amorphous HfO2 with 6.7 OH per nm², band of the O-H stretch of weakly hydrogen-bonded OH bonded to two Hf (the higher in wavenumber of 2 such; 2 modes per cell) at the reacting site before the step O-H* + O-HfCl3* → (O)2HfCl2* + HCl (earlier: HfCl4 binds at O-H and loses Cl as HCl), 1.2 nm² cell | rev-vdW-DF2 (remark: not checked against measurements; one small patch, and a learned potential made the glass) | infrared intensity per cell for polarization perpendicular to the surface 49 km/mol
hydroxylated α-cristobalite SiO₂(101) (single silanols, 4.9 OH/nm²), band of the umbrella of CH3 bonded to Si (3 modes per cell) at the reacting site before the step O-SiMe3* + MoO2Cl2 → O-MoO2Cl* + SiMe3Cl (earlier: SiMe3(NMe2) binds at O-H and loses NMe2 as HNMe2), lateral cell size 1.6 nm² | PBEsol (remark: not checked against measurements) | infrared intensity per cell for polarization perpendicular to the surface 20 km/mol
β-phase Si₃N₄ (0001) surface with areal densities of 6.0 NH₂/nm² and 6.0 NH/nm², band of the rock of NH2 bonded to Si (4 modes per cell) at the reacting site before the step N-H* + Hf(MeCp)2Me(OMe) → N-Hf(MeCp)2(OMe)* + CH4, lateral cell size 1.5 nm² | PBEsol (remark: not checked against measurements) | infrared intensity per cell for polarization perpendicular to the surface 3.6 km/mol
Au(111) with no preadsorbed species, band of the symmetric Si-C stretch of CH3 bonded to Si (one mode per cell) at the reacting site after the step SiMe3(NMe2) → SiMe3* + NMe2*, lateral cell size 1.2 nm² | rev-vdW-DF2 (remark: not checked against measurements; the real surface's full reconstruction is left out; the product may have lower forms) | infrared intensity per cell for polarization perpendicular to the surface 12 km/mol
Ru(0001) with no preadsorbed species, band of the symmetric Ru-O stretch of OH bonded to three Ru (one mode per cell) at the reacting site after the step H2O → OH* + H* (H2O dissociates at a bond to H), lateral cell size 1.0 nm² | rev-vdW-DF2 (remark: not checked against measurements; the product may have lower forms) | infrared intensity per cell for polarization perpendicular to the surface 1.9 km/mol
Mo(110) with no preadsorbed species, band of the symmetric Mo-O stretch of O bonded to three Mo (one mode per cell) at the reacting site after the step OMe* → O* + CH3* (earlier: OMe is adsorbed alone), lateral cell size 1.1 nm² | PBEsol (remark: not checked against measurements; the product may have lower forms) | infrared intensity per cell for polarization perpendicular to the surface 4.0 km/mol
otherwise hydrogen-terminated Si(110) surface, band of the Si-H stretch of SiH bonded to three Si (mixed with the antisymmetric Ge-H stretch of GeH3 bonded to Ge; 2 modes per cell) at the reacting site after the step Ge2H6(g) → GeH3* + GeH3* (at two bonded surface atoms (bare Ge and bare Ge)), lateral cell size 1.3 nm² | PBEsol (remark: not checked against measurements; the product may have lower forms) | infrared intensity per cell for polarization perpendicular to the surface 2.7 km/mol
amorphous InGaZnO₄ with 6.9 OH/nm², band of the bend of OH bonded to Ga and In (the highest in wavenumber of 4 such; one mode per cell) at the reacting site before the step O-H* + O-WF5* → (O)2WF4* + HF (earlier: WF6 binds at O-H and loses F as HF), lateral cell size 1.2 nm² | r²SCAN+rVV10 (remark: not checked against measurements; one small patch, and a learned potential made the glass) | infrared intensity per cell for polarization perpendicular to the surface 5.4 km/mol